First-principles data

* B for Ge in the film (site 3, with 5 Ti, 1 Ge and 1 Si as neighbours) at a contact of amorphous Ti0.50(Si,Ge)0.50 on Si0.5Ge0.5, sample 13: a tunnelling model on HSE06+SOC log10(contact resistivity in ohm-cm²) -8.60
* O* on the Pt(111)-supported Os monolayer with +8.95% applied strain: r2SCAN (VASP, four layers) adsorption energy of oxygen at a coverage of 1/4 ML -4.36 eV, out-of-plane O vibration frequency at 1/4 monolayer 349 cm⁻¹
* S-doped Cu Σ9(221) GB (tight substitutional site, 3× cell): PET-MAD (a learned potential) grain boundary segregation energy per defect 0.1 eV, grain-boundary free volume 0.481 Å
* O2/Ta(110) with 3/8 ML coadsorbed oxygen (beside the pair): the mean of r2SCAN and BEEF-vdW Ea for O2 dissociation 0.00 eV, dissociative chemisorption energy ΔE_diss of O2 -9.30 eV, initial work function before O2 adsorbs 4.73 eV
* O/Pt(1 ML)/Ru(0001) (1000 L O2 dosed at 400 K): kinetic Monte Carlo on the mean of r2SCAN and BEEF-vdW oxygen coverage 0.00 ML
* Sb for Si in plane 1 (site 1, with 1 Ni and 3 Si as neighbours) at a contact of amorphous Ni0.50Si0.50 on Si, sample 4: HSE06+SOC segregation energy ΔE_seg vs. bulk -1.16 eV, ΔΦBn -0.303 eV
* oxygen adsorbed on Au(111): HSE06 (our DFT code, free layers: 2, k points: 16, layers: 4) adsorption energy of oxygen at a coverage of 1/4 ML 0.44 eV, adsorption-induced work-function shift ΔΦ at θ = 1/4 ML 0.67 eV
* O* on the Nb(110)-supported Al monolayer with -3% applied strain: r2SCAN (VASP, four layers) adsorption energy of oxygen at a coverage of 1/4 ML -4.28 eV, out-of-plane O vibration frequency at 1/4 monolayer 392 cm⁻¹
* a Σ5(210) grain boundary in Rh with Cl for its roomy atom: r2SCAN (our DFT code, on a learned potential's structure, cutoff ev: 520, lead ang: 28, mesh ang: 32, transmission mesh ang: 130) specific resistance γR 0.672 fΩ m²
* O hopping along O-Si⁴⁺-O in amorphous SiO2, model B (around 32: Si-O-Si 129° and 137°): HSE06 (CP2K, on relaxed structures) E_final − E_initial for the jump 0.100 eV
* insertion N(NH2) + H3Si–SiH3 → H3Si–N(NH2)–SiH3: MP2 (PySCF, basis: jun-cc-pV(Q+d)Z) reaction energy ΔE -329.61 kJ mol⁻¹
* substitutional Al on Si site 1 (2 Ti and 4 Si neighbors) in the film of the amorphous Ti0.50Si0.50/Si contact (sample 6): DFT (r2SCAN) ΔV (doped − undoped) 3.25 Å^3, residual energy following removal of the dopant impurity 0.00073 eV, size of the volume change retained after the dopant is taken out 0.15 Å^3
* Si diffusion via Si⁰-Si³⁺-O in SiO2/Si(110) interface model D (entry 18, d(Si-Si) = 2.36 Å, ∠Si-O-Si = 129°): HSE06 (CP2K, on relaxed structures) migration barrier 1.60 eV
* Ge hopping along Si²⁺-O-C(for Si³⁺) at a Si(110)/SiO2 interface, model D (across 12: Si-O-Si 134°): r2SCAN (VASP, relaxed, arrangements: 3) E_form vs. the atom in crystalline Si 2.42 eV
* B for Si in plane 5 (site 2, with 4 Si as neighbours) at a contact of amorphous Ti0.50Si0.50 on Si, sample 10: HSE06+SOC segregation energy ΔE_seg vs. bulk -0.6 eV, ΔΦBn 1.276 eV
* P migrating along the Si³⁺–O–Si³⁺ bridge at the Si(001)/SiO2 interface (model B, site 6, ∠Si–O–Si = 137°): hybrid DFT (HSE06) E_form vs. the atom in crystalline Si 3.95 eV, E_final − E_initial for the jump 0.280 eV, migration barrier 0.28 eV
* a-Ti0.50(Si,Ge)0.50/Si0.5Ge0.5 junction (sample 10) with one Ge atom of the amorphous film (site 11, next to 6 Ti and 2 Si) replaced by C: r2SCAN (our DFT code, unrelaxed) segregation energy ΔE_seg vs. bulk -0.28 eV, ΔΦBn -0.01 eV
* O* on the W(110)-supported Re monolayer with +1% applied strain: r2SCAN (our DFT code, free layers: 2, k points: 12, layers: 4) energy of adsorption of additional oxygen from 1/2 up to 1 monolayer coverage -3.00 eV
* O* on +2%-strained Ni_ML/Cu/Ni(111): the mean of r2SCAN and BEEF-vdW adsorption energy of oxygen at a coverage of 1/4 ML -2.70 eV, differential O chemisorption energy (1/4 → 1/2 ML) -1.66 eV, energy of adsorption of additional oxygen from 1/2 up to 1 monolayer coverage -0.09 eV, adsorption-induced work-function shift ΔΦ at θ = 1/4 ML 0.77 eV, out-of-plane O vibration frequency at 1/4 monolayer 497 cm⁻¹, ΔE for exchanging the top two layers in the presence of oxygen 0.39 eV atom⁻¹
* Σ13(510) GB in molybdenum with a substitutional sulfur solute at the expanded site: PET-MAD (a learned potential) grain boundary segregation energy per defect -0.58 eV, grain boundary energy 1.31 J m⁻², grain-boundary free volume 0.980 Å
* F3Si–OCH3 molecular system: r2SCAN-D4 (PySCF, basis: jun-cc-pV(Q+d)Z) energy change on reaction with one fluorine atom -1.821 eV
* O–Ge_Si–O hop of P at Si(001)/SiO2 (model A, site 28, Ge at the Si⁴⁺ position, θ(Si–O–Si) = 148°, 148°): HSE06 (VASP, on a learned potential's structure, hybrid on mesh: True, mesh: 2, spin orbit: False) migration barrier 1.61 eV
* arsenic impurity occupying germanium site 2 in plane 2, surrounded by 4 Ge, at an amorphous Ti0.50Ge0.50 contact on germanium (sample 1): HSE06+SOC segregation energy ΔE_seg vs. bulk -0.68 eV, ΔΦBn -0.230 eV
* substitutional P on Si site 11 (8 Ti and 1 Si neighbors) in the film of the amorphous Ti0.50Si0.50/Si contact (sample 14): HSE06+SOC segregation energy ΔE_seg vs. bulk -1.35 eV, ΔΦBn -0.023 eV
* S migration along O–Si⁴⁺–S (path ending at S substituting for O) in amorphous SiO2 (model A, site 144, Si–O–Si angles 174° and 131°): HSE06 (VASP, on relaxed structures, mesh: 1, repeats: 2x1x1) migration barrier 0.12 eV
* carbon jump from one O-site NH to another via Si⁴⁺, around site 4 (Si-O-Si bond angles 126° and 162°) in model A of the Si(001)/SiO2 interface strained by -3.0%: HSE06 (VASP, on relaxed structures, arrangements: 3, test path: True) migration barrier 3.66 eV
* insertion GeH(NH2) + H3Si–GeH3 → H3Si–GeH(NH2)–GeH3: r2SCAN (Psi4) activation barrier for insertion 50.59 kJ mol⁻¹
* As atom jumping along the 146° Si³⁺–O–Si³⁺ linkage at site 21 of a roughened Si(001)–SiO2 interface: r2SCAN (CP2K, relaxed, arrangements: 3, cutoff ry: 1400, force limit: 0.02, spin orbit: False) E_form vs. the atom in crystalline Si 3.80 eV
* Ge jump along Si(1+)-Si(1+)-O at the SiO2/Si(110) interface (model D, entry 15: 2.33 Å Si-Si bond, 128° Si-O-Si angle): hybrid DFT (HSE06) (remark: the structure didn't stay intact) E_final − E_initial for the jump 0.870 eV
* Σ9(221) grain boundary in Co with N at interstitial site 1: DFT (r2SCAN) grain boundary segregation energy per defect -0.67 eV, grain-boundary free volume 0.425 Å
* Ge jump along Si⁰→Ge→CH2 (Si³⁺ replaced by Ge, O by CH2) in SiO2/Si(110) interface structure G (entry no. 7, r(Si–Si) = 2.42 Å, θ(Si–O–Si) = 128°) strained by +4.0%: HSE06 (VASP, on a learned potential's structure, mesh: 2) E_final − E_initial for the jump 0.000 eV
* AlBr insertion into H3Si-Cl: CCSD(T) at the basis limit complex binding energy 12.23 kJ mol⁻¹, activation barrier for insertion 71.35 kJ mol⁻¹, reaction energy ΔE -136.78 kJ mol⁻¹